Relaxed structures from a DFT study of these cases:
- the reaction Al* + CH3COOH(g) → Al(CH3COO)* + H* (on O) at a top Al atom (originally bonded to 3 O) on bare α-Al2O3(0001)
- a top Al atom (originally bonded to 3 O) carrying 1 CH3COO (the surface has 1 H on its O atoms) on bare α-Al2O3(0001)

They can include metastable forms and reference structures, such as a clean host or a free molecule. Learned potentials proposed many of the starting structures, and made any amorphous part.

A slab (Al56C2H4O86), relaxed in r2SCAN+rVV10 with the first 35 atoms held:
148
Lattice="12.5758 0 0 -6.2879 10.891 0 0 0 27.5" pbc="T T F"
Al 0.001 0 6
Al 8.085 1.556 6
Al 3.594 3.112 6
Al -0.897 4.668 6
Al 7.187 6.224 6
Al 2.696 7.78 6
Al -1.796 9.335 6
O 11.002 0.59 6.137
O 1.299 1.069 6.137
O 3.871 1.453 6.137
O 6.511 2.146 6.137
O 9.383 2.625 6.137
O -0.621 3.009 6.137
O 2.019 3.702 6.137
O 4.892 4.181 6.137
O 7.464 4.565 6.137
O -2.472 5.258 6.137
O 0.401 5.737 6.137
O 2.972 6.121 6.137
O 5.612 6.814 6.137
O -4.091 7.293 6.137
O -1.519 7.677 6.137
O 1.121 8.369 6.137
O 3.994 8.848 6.137
O 6.565 9.233 6.137
O -3.37 9.925 6.137
O -0.498 10.404 6.137
O 2.074 10.789 6.137
Al 5.391 1.038 7.002
Al 0.899 2.594 7.002
Al 8.984 4.149 7.002
Al 4.492 5.705 7.002
Al 0.001 7.261 7.002
Al -4.491 8.817 7.002
Al 3.594 10.373 7.002
Al 2.696 0.519 7.283
Al 10.778 2.073 7.283
Al 6.29 3.63 7.287
Al 1.801 5.19 7.281
Al -2.698 6.742 7.278
Al 5.39 8.299 7.286
Al 0.901 9.853 7.285
O 4.276 0.059 8.285
O 6.793 0.558 8.285
O 9.596 0.934 8.284
O -0.213 1.617 8.284
O 2.301 2.115 8.284
O 5.101 2.487 8.282
O 7.871 3.174 8.289
O 10.385 3.667 8.271
O 0.613 4.04 8.272
O 3.376 4.729 8.284
O 5.889 5.226 8.281
O 8.693 5.603 8.283
O -1.109 6.294 8.26
O 1.409 6.786 8.28
O 4.204 7.158 8.284
O 6.969 7.841 8.283
O -3.094 8.343 8.278
O -0.283 8.716 8.279
O 2.487 9.402 8.279
O 4.999 9.898 8.285
O -4.782 10.272 8.285
Al -0.902 4.678 9.111
Al 12.569 0.004 9.187
Al 8.09 1.555 9.183
Al 3.596 3.11 9.178
Al 7.175 6.217 9.184
Al 2.701 7.791 9.182
Al -1.793 9.332 9.171
Al 5.396 1.03 9.585
Al 0.902 2.587 9.578
Al 8.981 4.143 9.619
Al 4.49 5.707 9.586
Al 0.026 7.268 9.597
Al -4.501 8.825 9.567
Al 3.598 10.377 9.591
O -2.267 5.162 10.421
O 0.231 5.626 10.438
O -1.51 7.881 10.441
O 8.382 0.1 10.494
O 11.172 0.481 10.5
O 1.114 0.981 10.489
O 3.884 1.651 10.482
O 6.683 2.026 10.475
O 9.204 2.528 10.491
O -0.619 3.2 10.47
O 2.187 3.583 10.486
O 4.704 4.085 10.479
O 7.472 4.784 10.481
O 2.984 6.328 10.487
O 5.782 6.691 10.486
O 8.296 7.201 10.468
O 1.317 8.267 10.46
O 3.815 8.759 10.488
O 6.583 9.435 10.488
O -3.204 9.796 10.489
O -0.681 10.299 10.487
Al -2.701 6.762 11.326
Al 2.702 0.509 11.481
Al 10.745 2.123 11.541
Al 6.292 3.634 11.468
Al 1.804 5.21 11.483
Al 5.392 8.282 11.483
Al 0.898 9.826 11.493
Al -0.832 4.64 11.616
Al 12.566 0.011 11.767
Al 8.096 1.557 11.763
Al 3.598 3.112 11.759
Al 7.227 6.17 11.8
Al 2.668 7.776 11.772
Al -1.766 9.308 11.764
O 6.965 0.441 12.623
O -0.406 1.547 12.636
O 2.485 1.998 12.631
O 5.118 2.688 12.617
O 7.66 3.076 12.614
H 8.391 3.7 12.589
O 0.625 4.26 12.607
O 3.195 4.639 12.626
O 6.067 5.104 12.636
O 8.763 5.788 12.637
O -1.295 6.156 12.586
O 1.523 6.679 12.615
O 4.203 7.364 12.631
O 6.805 7.723 12.618
O -2.9 8.188 12.6
O -0.267 8.848 12.618
O 2.297 9.305 12.638
O 5.175 9.778 12.632
O -4.767 10.473 12.621
O -2.189 10.834 12.628
Al 5.389 1.028 12.744
O 9.608 1.156 12.651
Al 0.912 2.598 12.725
O -1.997 3.68 12.674
Al 4.497 5.708 12.745
Al -4.478 8.809 12.67
Al 3.598 10.378 12.723
Al -0.004 7.24 13.158
Al -2.487 5.13 13.473
O -0.333 6.977 14.956
O -2.047 5.519 15.168
C -1.146 6.3 15.638
C -1.078 6.394 17.125
H -0.282 7.061 17.437
H -0.928 5.394 17.536
H -2.04 6.746 17.499
